Q: What does ωB97X-D3(BJ) give for gaseous Ir(CO)(PMe3)⁻ (singlet, anion of: carbonyl(trimethylphosphine)iridium)?
A: The distance from central Ir to ligand C is 1.811 angstrom, the r(Ir-P) is 2.177 angstrom and the θ_C-Ir-P is 127 degrees.

Task: estimate the ωB97X-D3(BJ) result for the transition state for the gas-phase ligand-exchange reaction Ir(CH<sub>2</sub>CHCH<sub>2</sub>)(CO)<sub>3</sub> + AlH<sub>3</sub> → IrH(CO)<sub>3</sub> + AlH<sub>2</sub>(CH<sub>2</sub>CHCH<sub>2</sub>) (reaction path with 2S+1 = 1).
Answer: Ir-C distance (breaking bond) 2.16 angstrom, breaking-bond Ir-C MBO 1.00, Al-H distance (breaking bond) 1.59 angstrom, breaking-bond Al-H MBO 0.93, length of the developing iridium–hydrogen bond 3.27 angstrom and Ir–H Mayer bond order (forming bond) 0.02

Task: estimate the ωB97X-D3(BJ) result for the product complex of the gas-phase protolysis Ir(MeCp)(cod) + HI → Ir(cod)I + MeCpH (singlet; MeCpH: 1-methylcyclopentadiene, cod: 1,5-cyclooctadiene).
Answer: r_Ir–C (bond cleaved in the reaction) 2.16 angstrom, bond order (Mayer) of the Ir–C bond broken on going from reactants to products 2.21, r_H–I (bond cleaved in the reaction) 2.76 angstrom, bond order (Mayer) of the H–I bond broken on going from reactants to products 0.00, separation of the iridium and iodine atoms between which the reaction forms a bond 2.70 angstrom and Ir-I Mayer bond order (bond formed by the reaction) 0.76

Task: estimate the ωB97X-D3(BJ) result for gaseous Ir(CO)2(NO) (name: dicarbonyl(nitrosyl)iridium).
Answer: distance from central Ir to ligand C 1.921 angstrom, r(Ir-N) 1.779 angstrom, C–Ir–C angle 98 degrees and θ_C-Ir-N 131 degrees

Q: What does ωB97X-D3(BJ) give for gaseous Ir(CO)3(NO) (name: tricarbonyl(nitrosyl)iridium)?
A: The distance from central Ir to ligand C is 1.954 angstrom, the r(Ir-N) is 1.779 angstrom, the C–Ir–C angle is 98 degrees, the C-Ir-N bond angle (min.) is 119 degrees and the largest ∠C–Ir–N is 120 degrees.

Task: estimate the ωB97X-D3(BJ) result for the reactant complex of the gas-phase protolysis Ir(EtCp)(cod) + HCl → Ir(cod)Cl + EtCpH (singlet; EtCpH: 1-ethylcyclopentadiene, cod: 1,5-cyclooctadiene).
Answer: r_Ir–C (bond cleaved in the reaction) 2.19 angstrom, bond order (Mayer) of the Ir–C bond broken on going from reactants to products 1.97, r_H–Cl (bond cleaved in the reaction) 1.31 angstrom, bond order (Mayer) of the H–Cl bond broken on going from reactants to products 0.87, separation of the iridium and chlorine atoms between which the reaction forms a bond 3.82 angstrom and Ir-Cl Mayer bond order (bond formed by the reaction) 0.04

Task: estimate the ωB97X-D3(BJ) result for the gas-phase ligand exchange Ir(EtCp)(chd) + AlCl3 → Ir(chd)Cl + Al(EtCp)Cl2 (chd: 1,3-cyclohexadiene).
Answer: distance between the Ir and C atoms of the reacting bond in the first reactant 2.19 angstrom, Ir-C Mayer BO (reacting bond, reactant 1) 2.12, Ir partial charge in the first reactant (Hirshfeld scheme) 0.15 e, internuclear distance of the reacting Al–Cl bond in the second reactant 2.07 angstrom, Al–Cl Mayer bond order in the second reactant (reacting bond) 1.27 and charge on the aluminum centre in the second reactant by Hirshfeld partitioning 0.54 e

Task: estimate the ωB97X-D3(BJ) result for gaseous Ir(CO)2⁻ (singlet, anion of: dicarbonyliridium).
Answer: distance from central Ir to ligand C 1.829 angstrom and C–Ir–C angle 128 degrees

Q: What does ωB97X-D3(BJ) give for the product complex of the gas-phase silylation Ir(EtCp)(chd) + SiH4 → Ir(SiH3)(chd) + EtCpH (singlet; EtCpH: 1-ethylcyclopentadiene, chd: 1,3-cyclohexadiene)?
A: The r_Ir–C (bond cleaved in the reaction) is 2.15 angstrom, the bond order (Mayer) of the Ir–C bond broken on going from reactants to products is 2.12, the r_H–Si (bond cleaved in the reaction) is 2.58 angstrom, the bond order (Mayer) of the H–Si bond broken on going from reactants to products is 0.00, the separation of the iridium and silicon atoms between which the reaction forms a bond is 2.38 angstrom and the Ir-Si Mayer bond order (bond formed by the reaction) is 0.85.

Q: What does ωB97X-D3(BJ) give for the transition state of the gas-phase silylation Ir(C2H4)2Cp + SiH4 → Ir(C2H4)2(SiH3) + CpH (singlet path, step 1 of 2)?
A: The r_Ir–C (bond cleaved in the reaction) is 2.16 angstrom, the bond order (Mayer) of the Ir–C bond broken on going from reactants to products is 1.63, the r_H–Si (bond cleaved in the reaction) is 1.51 angstrom, the bond order (Mayer) of the H–Si bond broken on going from reactants to products is 0.82, the separation of the iridium and silicon atoms between which the reaction forms a bond is 2.95 angstrom and the Ir-Si Mayer bond order (bond formed by the reaction) is 0.19.

Q: What does ωB97X-D3(BJ) give for gaseous Ir(CO)(PH3) (name: carbonyl(phosphine)iridium)?
A: The r(Ir-C) is 1.883 angstrom, the r(Ir-P) is 2.299 angstrom and the θ_C-Ir-P is 178 degrees.

Q: What does ωB97X-D3(BJ) give for the gas-phase protolysis Ir(MeCp)(chd) + N2H4 → Ir(NH2NH)(chd) + MeCpH (MeCpH: 1-methylcyclopentadiene, chd: 1,3-cyclohexadiene)?
A: The distance between the Ir and C atoms of the reacting bond in the first reactant is 2.18 angstrom, the Ir-C Mayer BO (reacting bond, reactant 1) is 2.12, the Ir partial charge in the first reactant (Hirshfeld scheme) is 0.15 e, the internuclear distance of the reacting H–N bond in the second reactant is 1.02 angstrom and the H–N Mayer bond order in the second reactant (reacting bond) is 0.99.

Task: estimate the ωB97X-D3(BJ) result for the transition state of the gas-phase protolysis Ir(C2H4)2Cp + HI → Ir(C2H4)2I + CpH (reaction path with 2S+1 = 1).
Answer: Ir-C distance (breaking bond) 2.21 angstrom, breaking-bond Ir-C MBO 1.95, H-I distance (breaking bond) 2.75 angstrom, breaking-bond H-I MBO 0.10, length of the developing iridium–iodine bond 4.17 angstrom and Ir–I Mayer bond order (forming bond) 0.08

Q: What does ωB97X-D3(BJ) give for gaseous Ir(CO)(N2)⁺ (triplet, cation of: carbonyl(dinitrogen)iridium)?
A: The r(Ir-C) is 1.924 angstrom, the distance from central Ir to ligand N is 2.082 angstrom and the θ_C-Ir-N is 180 degrees.

Task: estimate the ωB97X-D3(BJ) result for the vapor-phase ligand metathesis of IrF<sub>6</sub> with Al(C<sub>2</sub>H<sub>5</sub>)<sub>3</sub> giving Ir(C<sub>2</sub>H<sub>5</sub>)F<sub>5</sub> and Al(C<sub>2</sub>H<sub>5</sub>)<sub>2</sub>F.
Answer: length of the new iridium–carbon bond in the first reaction product 2.08 angstrom, Mayer bond index for the Ir-C bond formed in the first product 0.93, q_Ir (Hirshfeld, product 1) 0.78 e, distance between the newly bonded Al and F atoms in the second product 1.67 angstrom, Mayer bond index for the Al-F bond formed in the second product 1.06 and partial atomic charge of aluminum in the second product (Hirshfeld method) 0.63 e

Task: estimate the ωB97X-D3(BJ) result for the product complex of the gas-phase silylation Ir(MeCp)(chd) + SiH4 → Ir(SiH3)(chd) + MeCpH (singlet; MeCpH: 1-methylcyclopentadiene, chd: 1,3-cyclohexadiene).
Answer: r_Ir–C (bond cleaved in the reaction) 2.15 angstrom, bond order (Mayer) of the Ir–C bond broken on going from reactants to products 2.15, r_H–Si (bond cleaved in the reaction) 2.58 angstrom, bond order (Mayer) of the H–Si bond broken on going from reactants to products 0.00, separation of the iridium and silicon atoms between which the reaction forms a bond 2.38 angstrom and Ir-Si Mayer bond order (bond formed by the reaction) 0.85

Task: estimate the ωB97X-D3(BJ) result for the product complex of the gas-phase protolysis Ir(CH2CHCH2)(CO)3 + N2H4 → Ir(NH2NH)(CO)3 + CH3CHCH2 (singlet).
Answer: r_Ir–C (bond cleaved in the reaction) 2.15 angstrom, bond order (Mayer) of the Ir–C bond broken on going from reactants to products 1.25, r_H–N (bond cleaved in the reaction) 2.37 angstrom, bond order (Mayer) of the H–N bond broken on going from reactants to products 0.00, separation of the iridium and nitrogen atoms between which the reaction forms a bond 2.08 angstrom and Ir-N Mayer bond order (bond formed by the reaction) 0.73

Task: estimate the ωB97X-D3(BJ) result for the reactant complex of the gas-phase ligand exchange Ir(MeCp)(chd) + Al(CH3)3 → Ir(CH3)(chd) + Al(MeCp)(CH3)2 (singlet; chd: 1,3-cyclohexadiene).
Answer: r_Ir–C (bond cleaved in the reaction) 2.20 angstrom, bond order (Mayer) of the Ir–C bond broken on going from reactants to products 2.10, r_Al–C (bond cleaved in the reaction) 1.98 angstrom, bond order (Mayer) of the Al–C bond broken on going from reactants to products 1.07, separation of the iridium and carbon atoms between which the reaction forms a bond 3.80 angstrom and Ir-C Mayer bond order (bond formed by the reaction) 0.00

Task: estimate the ωB97X-D3(BJ) result for the product complex of the gas-phase protolysis Ir(EtCp)(chd) + N2H4 → Ir(NH2NH)(chd) + EtCpH (singlet; EtCpH: 1-ethylcyclopentadiene, chd: 1,3-cyclohexadiene).
Answer: r_Ir–C (bond cleaved in the reaction) 2.18 angstrom, bond order (Mayer) of the Ir–C bond broken on going from reactants to products 1.21, r_H–N (bond cleaved in the reaction) 2.42 angstrom, bond order (Mayer) of the H–N bond broken on going from reactants to products 0.00, separation of the iridium and nitrogen atoms between which the reaction forms a bond 2.07 angstrom and Ir-N Mayer bond order (bond formed by the reaction) 1.18

Task: estimate the ωB97X-D3(BJ) result for gaseous Ir(CO)⁻ (singlet, anion of: carbonyliridium).
Answer: r(Ir-C) 1.717 angstrom

Q: What does ωB97X-D3(BJ) give for the transition state of the gas-phase protolysis Ir(C2H4)2Cp + HCOOH → Ir(C2H4)2(HCOO) + CpH (singlet path)?
A: The Ir-C distance (breaking bond) is 2.26 angstrom, the breaking-bond Ir-C MBO is 0.85, the H-O distance (breaking bond) is 1.25 angstrom, the breaking-bond H-O MBO is 0.43, the length of the developing iridium–oxygen bond is 2.12 angstrom and the Ir–O Mayer bond order (forming bond) is 0.38.